Calculated properties

crystal	space group	method	calculated energy gap [eV]
Sr12Lu23SbO48	Cm	HSE06	3.2